Simulation summary

Task: estimate the GGA-PBE result for LaLuNb2O8 (#5).
Answer: ρ 6.642 g/cm3, mean nearest-neighbour distance 1.966 Å, length of lattice vector a 7.240 Å, lattice constant b 11.26 Å, unit-cell edge length c 5.179 Å and angle β between the conventional lattice vectors a and c 132.0 degrees

Q: What does GGA-PBEsol give for TiCoZn2 (Fm-3m)?
A: The ρ is 7.745 g/cm3, the mean nearest-neighbour distance is 2.548 Å, the length of lattice vector a is 5.884 Å and the average of the 8 shortest interatomic distances from the Co site is 2.548 Å.

Task: estimate the GGA-PBE result for Ni (Fm-3m) (+0.75% biaxial strain in the (001) plane).
Answer: ρ 8.893 g/cm3, mean nearest-neighbour distance 2.487 Å, shortest Ni–neighbor distance in the first coordination shell 2.487 Å, largest Ni–ligand distance in the first coordination shell 2.507 Å and (001) out-of-plane strain -0.855 %
As measured, unstrained Ni (ccp, Fm-3m) has a density of 8.908 g/cm³ (293 K).

Task: estimate the GGA-PBE result for La2ScFeO6 (#187) (remark: not the ground state).
Answer: ρ 5.313 g/cm3, mean nearest-neighbour distance 2.083 Å, length of lattice vector a 3.815 Å, unit-cell edge length c 11.77 Å and average of the 2 shortest interatomic distances from the Fe site 1.839 Å

Task: estimate the GGA-PBEsol result for SnPb2Ge3 (#119).
Answer: ρ 6.802 g/cm3, mean nearest-neighbour distance 2.697 Å, length of lattice vector a 4.414 Å, unit-cell edge length c 18.82 Å and average of the 4 shortest interatomic distances from the Pb site 2.726 Å

Q: What does GGA-PBEsol give for L21 MnFe2Al (remark: not the ground state)?
A: The ρ is 7.320 g/cm3, the mean nearest-neighbour distance is 2.425 Å, the length of lattice vector a is 5.601 Å and the average of the 8 shortest interatomic distances from the Mn site is 2.425 Å.
Experiment gives it a = 5.816 Å (L21, 298 K).

Task: estimate the GGA-PBEsol result for Mn2TeSe (#156) (opposite spins on successive (11-20) layers).
Answer: ρ 5.127 g/cm3 and mean nearest-neighbour distance 2.526 Å

Task: estimate the GGA-PBEsol result for NbCrPb (#189).
Answer: ρ 10.82 g/cm3, mean nearest-neighbour distance 2.799 Å, length of lattice vector a 7.873 Å, unit-cell edge length c 3.020 Å and average of the 9 shortest interatomic distances from the Pb site 2.859 Å

Task: estimate the r²SCAN result for In2YAlN4 (#42).
Answer: ρ 5.690 g/cm3 and mean nearest-neighbour distance 2.017 Å

Task: estimate the GGA-PBEsol result for Pb2SnSe3 (#164).
Answer: ρ 7.701 g/cm3, mean nearest-neighbour distance 3.013 Å, length of lattice vector a 4.274 Å, unit-cell edge length c 10.49 Å and average of the 6 shortest interatomic distances from the Se site 3.025 Å

Q: What does GGA-PBEsol give for Pb4SnS5 (#139)?
A: The ρ is 7.278 g/cm3, the mean nearest-neighbour distance is 2.907 Å, the length of lattice vector a is 4.150 Å, the unit-cell edge length c is 29.35 Å and the average of the 6 shortest interatomic distances from the S site is 2.935 Å.

Task: estimate the GGA-PBEsol result for moissanite-6H (carborundum) (relaxed from P63mc polymorph 1).
Answer: ρ 3.216 g/cm3, mean nearest-neighbour distance 1.886 Å, length of lattice vector a 3.081 Å, unit-cell edge length c 15.12 Å and minimum nearest-neighbour distance for Si 1.885 Å
When it is measured, the density is 3.2 g/cm³ (α (6H)) and a = 3.08, c = 15.1 Å (6H, 300 K).